Calculated properties

We ran rVV10 on Pb₂Sn₂Se₃Te in Amm2 and found that its formation energy is -0.45 eV/atom.
We ran EAM (force field) on AgCu7 in R-3m (remark: without LO-TO splitting) and found that its highest zone-center phonon frequency is 268 cm-1.